Simulation summary

compound  space group  case  method  remark  shortest P-Co distance [Å]  shortest P-Al distance [Å]  distance of P from the nearest ideal Al site [Å]
CoAl (cobalt monoaluminide)  Pm-3m  P(i) center, ground-state configuration, P adjacent to 4 Co and 4 Al  r²SCAN  run without spin, though r2SCAN would give the crystal moments  1.99  2.11  1.55